With DFT-r2SCAN, we obtain for trigonal Ir12Zn7Al4Si (iridium zinc aluminum silicide) (space group P-3m1, No. 164) an E_f of -0.58 eV/atom.
Calculations on tetragonal HgZn6BeTe8 (mercury zinc beryllium telluride) (space group P-42m, No. 111) with r²SCAN+rVV10 yield an ε_static (point-charge screening) of 11.1.